The complex formed by a missing O atom and a Mg dopant on a Ga site in beta-gallium oxide (space group C2/m) (charge 0, spin 1/2, on the O site with 3 Ga at a mean 1.91 Å and the Ga site with 6 O at a mean 2.00 Å, about C1 symmetry, nucleus: O with 3 Ga at 1.84 to 1.95 Å, 1.85 Å from the atom with the most spin) was studied in PBEsol on HSE06 geometries (remark: this charge is never the stable one), where its isotropic hyperfine interaction with the oxygen-17 nucleus equals -46.3 MHz, its axial component of the ¹⁷O hyperfine tensor, (A∥ − A$_{iso}$)/2 equals -9.49 MHz, its ¹⁷O C$_{Q}$ equals 6.60 MHz and its ∫(ρ↑ − ρ↓) dV over the atom's Voronoi cell equals 0.062 electrons.

The complex formed by a missing Al atom and a C dopant on an Al site in α-alumina (charge 0, spin 1, about C1 symmetry, nucleus: O with 3 Al at 1.87 to 1.94 Å, 5.09 Å from the atom with the most spin) was studied in PBEsol on HSE06 geometries (remark: the ground state is unsure), where its isotropic hyperfine interaction with the oxygen-17 nucleus equals -12.3 MHz, its axial component of the ¹⁷O hyperfine tensor, (A∥ − A$_{iso}$)/2 equals -41.7 MHz, its ¹⁷O C$_{Q}$ equals -7.72 MHz and its ∫(ρ↑ − ρ↓) dV over the atom's Voronoi cell equals 0.544 electrons.

A Fe dopant on a Ti site in anatase titanium dioxide (charge 0, spin 2, about D2d symmetry, nucleus: O with 3 Ti at 1.93 to 1.98 Å, 3.85 Å from the atom with the most spin, mean of 8 alike) was studied in r²SCAN on HSE06 geometries (remark: in a test radical the isotropic part was over 25% off the all-electron value), where its isotropic hyperfine interaction with the oxygen-17 nucleus equals -0.19 MHz and its axial component of the ¹⁷O hyperfine tensor, (A∥ − A$_{iso}$)/2 equals -0.24 MHz.

A F interstitial in IGZO (space group P2/m) (Ga and Zn ordered in rows, charge +2, spin 3/2, about Cs symmetry, nucleus: O with 1 Ga at 1.90 Å and 2 Zn at 1.98 to 2.02 Å, 6.61 Å from the atom with the most spin, mean of 2 alike) was studied in PBEsol on HSE06 geometries, where its isotropic hyperfine interaction with the oxygen-17 nucleus equals -10.8 MHz, its axial component of the ¹⁷O hyperfine tensor, (A∥ − A$_{iso}$)/2 equals -14.7 MHz, its ¹⁷O C$_{Q}$ equals -3.78 MHz and its ∫(ρ↑ − ρ↓) dV over the atom's Voronoi cell equals 0.281 electrons.

The complex formed by a C dopant on a Si site and an As dopant on a Si site in low quartz (silica) (charge 0, spin 1/2, about C1 symmetry, nucleus: O with 1 C at 1.39 Å and 1 Si at 1.66 Å, 3.94 Å from the atom with the most spin) was studied in HSE06 (remark: this charge is never the stable one), where its isotropic hyperfine interaction with the oxygen-17 nucleus equals -3.82 MHz, its axial component of the ¹⁷O hyperfine tensor, (A∥ − A$_{iso}$)/2 equals -6.50 MHz, its ¹⁷O C$_{Q}$ equals -9.87 MHz, its nuclear quadrupole coupling asymmetry η equals 0.39, its ∫(ρ↑ − ρ↓) dV over the atom's Voronoi cell equals 0.034 electrons and its N$_{s}$↑ − N$_{s}$↓ in the atom's PAW sphere equals 0.001 electrons.

Within r²SCAN on HSE06 geometries, Fe on Hf's site in monoclinic HfO2 (space group P21/c) (charge +2, spin 3, about C1 symmetry, nucleus: O with 1 Fe at 1.80 Å and 2 Hf at 2.16 to 2.18 Å, 1.8 Å from the atom with the most spin) (remark: a lower, rearranged state exists; in a test radical the isotropic part was over 25% off the all-electron value) is found to have an isotropic hyperfine interaction with the oxygen-17 nucleus of -6.78 MHz and an axial component of the ¹⁷O hyperfine tensor, (A∥ − A$_{iso}$)/2 of -3.70 MHz.

A Ga dopant on an In site in cubic indium oxide (charge +1, spin 1/2, on the In site with 6 O at a mean 2.18 Å, about C1 symmetry, nucleus: O with 4 In at 2.12 to 2.32 Å, 2.69 Å from the atom with the most spin) was studied in DD-PBE0 on HSE06 geometries, where its isotropic hyperfine interaction with the oxygen-17 nucleus equals -14.6 MHz, its axial component of the ¹⁷O hyperfine tensor, (A∥ − A$_{iso}$)/2 equals -22.2 MHz, its ¹⁷O C$_{Q}$ equals -2.35 MHz and its ∫(ρ↑ − ρ↓) dV over the atom's Voronoi cell equals 0.128 electrons.

The complex formed by a missing Zn atom and a F dopant on an O site in zinc oxide (charge +1, spin 1, about Cs symmetry, nucleus: O with 3 Zn at 2.00 to 2.02 Å, with the most spin, mean of 2 alike) was studied in DD-PBE0 on HSE06 geometries, where its isotropic hyperfine interaction with the oxygen-17 nucleus equals -25.5 MHz, its axial component of the ¹⁷O hyperfine tensor, (A∥ − A$_{iso}$)/2 equals -61.5 MHz, its ¹⁷O C$_{Q}$ equals -12.9 MHz and its ∫(ρ↑ − ρ↓) dV over the atom's Voronoi cell equals 0.839 electrons.

A N interstitial in ordered Hf$_{0.5}$Zr$_{0.5}$O$_{2}$ (space group Pc) (polar orthorhombic phase, Hf and Zr in alternate (001) planes, charge 0, spin 1/2, about C1 symmetry, nucleus: O with 1 N at 1.34 Å, 2 Zr at 2.10 to 2.16 Å and 1 Hf at 2.74 Å, 1.34 Å from the atom with the most spin) was studied in DD-PBE0 on HSE06 geometries, where its isotropic hyperfine interaction with the oxygen-17 nucleus equals -17.1 MHz, its axial component of the ¹⁷O hyperfine tensor, (A∥ − A$_{iso}$)/2 equals -34.0 MHz, its ¹⁷O C$_{Q}$ equals -9.60 MHz and its ∫(ρ↑ − ρ↓) dV over the atom's Voronoi cell equals 0.188 electrons.

Within r²SCAN on HSE06 geometries, F on O's site next to a vacancy of O in monoclinic ZrO2 (space group P21/c) (charge 0, spin 1/2, on the O site with 4 Zr at a mean 2.21 Å and the O site with 3 Zr at a mean 2.09 Å, about C1 symmetry, nucleus: O with 3 Zr at 2.05 to 2.14 Å, 5.08 Å from the atom with the most spin) (remark: in a test radical the isotropic part was over 25% off the all-electron value) is found to have an isotropic hyperfine interaction with the oxygen-17 nucleus of -5.36 MHz and an axial component of the ¹⁷O hyperfine tensor, (A∥ − A$_{iso}$)/2 of -0.75 MHz.

Within r²SCAN on HSE06 geometries, a missing O atom in zircon-type hafnium silicate (charge -1, spin 1/2, about Cs symmetry, nucleus: O with 1 Si at 1.62 Å and 2 Hf at 2.10 to 2.24 Å, 2.24 Å from the atom with the most spin, mean of 2 alike) (remark: this charge is never the stable one; in a test radical the isotropic part was over 25% off the all-electron value) is found to have an isotropic hyperfine interaction with the oxygen-17 nucleus of -14.5 MHz and an axial component of the ¹⁷O hyperfine tensor, (A∥ − A$_{iso}$)/2 of -3.96 MHz.

Within HSE06, a Fe dopant on a Sn site in rutile tin dioxide (space group P4$_{2}$/mnm) (charge -1, spin 5/2, about D2h symmetry, nucleus: O with 2 Sn at 2.03 to 2.04 Å and 1 Fe at 2.04 Å, 2.04 Å from the atom with the most spin, mean of 4 alike) is found to have an isotropic hyperfine interaction with the oxygen-17 nucleus of -12.0 MHz, an axial component of the ¹⁷O hyperfine tensor, (A∥ − A$_{iso}$)/2 of -2.37 MHz, a ¹⁷O C$_{Q}$ of 5.81 MHz, a nuclear quadrupole coupling asymmetry η of 0.53, a ∫(ρ↑ − ρ↓) dV over the atom's Voronoi cell of 0.099 electrons and a N$_{s}$↑ − N$_{s}$↓ in the atom's PAW sphere of 0.007 electrons.